We ran HSE06-D3(BJ)//r2SCAN+rVV10 with a ωB97M-V cluster correction on the reaction O-H* + TiF4 → O-TiF3* + HF (first ligand exchange) on α-cristobalite SiO2(101) slab with 4.9 single Si–OH groups per square nanometer of surface (simulation cell of area 1.63 nm²) (remark: not checked against measurements) and found that its ΔE_ads of the pre-reaction complex (negative when bound) is -1.11 eV, its reaction energy after byproduct desorption, relative to the separated reactants is -0.18 eV, its energy change on going from infinitely separated reactants to surface-bound products, before any desorb is -0.83 eV and its desorption energy of the gas-phase product is 0.66 eV.

We ran HSE06-D3(BJ)//r2SCAN+rVV10 with a ωB97M-V cluster correction on the etch step (*Si)(*SiH)2SiF + HF(g) → (*Si)(*SiH)SiF2 + *SiH2 (HF breaking the Si-Si chain bond) on Si(110) surface with each topmost Si atom bonded to one H atom (in-plane cell area of 1.25 nm²) (remark: not checked against measurements) and found that its ΔE_ads prior to reaction (< 0 when bound) is -0.27 eV and its reaction energy from separated reactants to product is -0.43 eV.